Q: What does r2SCAN give for cubic ZnAu2Sn (Fm-3m)?
A: The E_f is 0.04 eV atom⁻¹.